Simulation summary

We ran r2SCAN+rVV10//rev-vdW-DF2 on SiH<sub>3</sub>Cl(ads) → SiH<sub>3</sub>(ads) + Cl(ads) on TiSi<sub>2</sub>(111) (C54 phase, Si termination, Si precoverage 8.8 nm⁻²) (lateral cell area: 1.36 nm²) (remark: the same calculation in rev-vdW-DF2 missed its lab check on clean surfaces' barriers; the clean surface's value is doubtful) and found that its TS energy shift, covered minus clean surface, gas-referenced is 0.37 eV.

When the reaction Ir(EtCp)(chd)* → Ir(cyclo[C(CHCH3)CHCHCHCH])(chd)* + H* on Ir(111) precovered with 7.4 O per nm² (1.61 nm² cell, chd: 1,3-cyclohexadiene) is calculated with optB88-vdW//rev-vdW-DF2 (remark: the same calculation in rev-vdW-DF2 missed its lab check on clean surfaces' barriers; the barrier may be too high, as the path starts above the reactants' lowest state; it binds differently on the clean surface), the TS energy shift, covered minus clean surface, gas-referenced is 0.40 eV.

When the reaction Ru(chd)(CO)3* → Ru(CO)3* + chd* on Ru(0001) precovered with 3.8 NH per nm² (1.59 nm² cell, chd: 1,3-cyclohexadiene) is calculated with RPBE//rev-vdW-DF2 (remark: the barrier may be too high, as the path starts above the reactants' lowest state; only an estimate, as no saddle converged; the clean surface's value is doubtful), the TS energy shift, covered minus clean surface, gas-referenced is 0.44 eV.

We ran rev-vdW-DF2 on the reaction CH3OH* + Br* → CH3O* + HBr* on Mo(110) precovered with 5.3 Br per nm² (1.12 nm² cell) (remark: this method missed its lab check on clean surfaces' barriers) and found that its TS energy shift, covered minus clean surface, gas-referenced is 0.80 eV.

We ran rev-vdW-DF2 on the reaction CO* → C* + O* on Ni/Si-terminated NiSi(111) precovered with 13.0 Si per nm² (lateral cell area: 1.16 nm²) (remark: this method missed its lab check on clean surfaces' barriers; the surface itself rearranges; the clean surface was searched harder than the layer) and found that its TS energy shift, covered minus clean surface, gas-referenced is 0.34 eV.

When the splitting of adsorbed H<sub>2</sub> into 2 adsorbed hydrogen atoms on the rhodium (111) surface bearing 1.3 acetylacetonate groups per square nanometer (1.57 nm² cell, acac: acetylacetonate) is calculated with rev-vdW-DF2 (remark: this method missed its lab check on clean surfaces' barriers; the clean surface's cell may differ in width), the TS energy shift, covered minus clean surface, gas-referenced is 0.01 eV.

When the reaction SiH2I2* → SiHI2* + H* on Si-terminated CoSi2(111) precovered with 16.1 Si per nm² (1.12 nm² cell) is calculated with rev-vdW-DF2 (remark: this method missed its lab check on clean surfaces' barriers; the clean surface's value is doubtful; it binds differently on the clean surface), the TS energy shift, covered minus clean surface, gas-referenced is 0.18 eV.

We ran rev-vdW-DF2 on the reaction Pt(MeCp)(CH3)3* → Pt(MeCp)(CH3)2* + CH3* on Si-terminated PtSi(011) (axes b < a < c) precovered with 3.8 N(CH3)2 per nm² (lateral cell area: 1.58 nm²) (remark: this method missed its lab check on clean surfaces' barriers; it binds differently on the clean surface) and found that its TS energy shift, covered minus clean surface, gas-referenced is 0.54 eV.

We ran rev-vdW-DF2 on SiH<sub>2</sub>I<sub>2</sub>(ads) → SiH<sub>2</sub>I(ads) + I(ads) on MoSi<sub>2</sub>(112) (tetragonal, Si termination, O precoverage 12.1 nm⁻²) (lateral cell area: 1.24 nm²) (remark: this method missed its lab check on clean surfaces' barriers; the layer has a lower arrangement that the search missed; the barrier may be too high, as the path starts above the reactants' lowest state; the surface itself rearranges; the layer rearranges into a higher form than its reference, and a lower one may exist; may include a further rebuilding of the surface; it binds differently on the clean surface) and found that its TS energy shift, covered minus clean surface, gas-referenced is 3.27 eV.

When the reaction ScBr* → Sc* + Br* on Al/Sc-terminated Al3Sc(111) precovered with 12.1 N per nm² (lateral cell area: 1.16 nm²) is calculated with rev-vdW-DF2 (remark: this method missed its lab check on clean surfaces' barriers; the layer has a lower arrangement that the search missed; the barrier may be too high, as the path starts above the reactants' lowest state; the saddle has no imaginary mode on a rigid slab; the surface itself rearranges; the layer rearranges into a higher form than its reference, and a lower one may exist; may include a further rebuilding of the surface), the TS energy shift, covered minus clean surface, gas-referenced is -2.59 eV.

When the reaction Ni(acac)2* → Ni(acac)* + acac* on Al/Ni-terminated NiAl(110) precovered with 12.2 Al per nm² (1.64 nm² cell, acac: acetylacetonate) is calculated with optB88-vdW//rev-vdW-DF2 (remark: the same calculation in rev-vdW-DF2 missed its lab check on clean surfaces' barriers; the barrier may be far too high, as the path may not begin at the reactant's lowest pose; the saddle has no imaginary mode on a rigid slab; the saddle is mainly another motion than the bond's breaking; it binds differently on the clean surface; the clean surface's value is doubtful), the TS energy shift, covered minus clean surface, gas-referenced is -1.30 eV.